First-principles data

| Formula | System | Functional | Remark | Average N–Ni ICOHP of added N bonded to 5 Ni [eV] | ⟨ICOBI⟩(N–Ni), added N, CN_Ni = 5 |
|---|---|---|---|---|---|
| nickel (100) surface, bare before adsorption, with 12.5 × 10¹⁴ N atoms/cm² adsorbed | A = 0.96 nm² per surface cell | r²SCAN+rVV10 | a lower structure may exist; a rebuilt layer, which a real surface needn't reach; from a provisional projection; its electronic state is in doubt; the slab may be too thin | -3.49 | 0.44 |